Formula & System & Method & Remark & Result \\
\hline
N$_2$H$_4$(ads) → 2 NH$_2$(ads) on Ru(10$\bar{1}$5) & - & rev-vdW-DF2 & this method missed its lab check & forward activation barrier from the adsorbed reactant 0.30 eV; apparent activation barrier, referenced to the gas-phase reactant -1.74 eV \\
Mo(110) surface reaction C4(star, ad) → CCC(ad) + C(ad) & star-C4: three bare carbon atoms around a fourth & r²SCAN+rVV10//rev-vdW-DF2 & the same calculation in rev-vdW-DF2 missed its lab check & forward activation barrier from the adsorbed reactant 0.27 eV \\